Calculated properties

r²SCAN molecular dynamics gives the recoil ejection of F from the surface of Si(100)-(2×1), with one H on each dimer atom, then modified (added HF: 3.4 per nm²) (kick along the outward normal to the F atom, which has 1 F-Si bond to the surface and is outermost, 1.18 nm² cell at 0 K, one trajectory after a recoil of 5.929 eV, the departing fragment being the kicked atoms with any ligands that hung on them, less any that have broken away) (remark: may be off, as the trajectory didn't conserve energy well) a sum of the atomic-sphere magnetic moments of the departing fragment at 7.23 fs of 0.00 μB, a sum of the atomic-sphere magnetic moments of the departing fragment at 15.85 fs of 0.00 μB, a sum of the atomic-sphere magnetic moments of the departing fragment at 29.35 fs of 0.00 μB and a sum of the atomic-sphere magnetic moments of the departing fragment at 113.35 fs of 0.05 μB.